Simulation summary

DFT (LDA) gives SnPb2CdTe4 in P2/m, #10 (remark: doubtful: it includes the strain energy of another functional's geometry) a ΔH_mix relative to Pb3CdTe4 (Cmmm) and Sn3CdTe4 (Cmmm) of -3.501 meV atom⁻¹.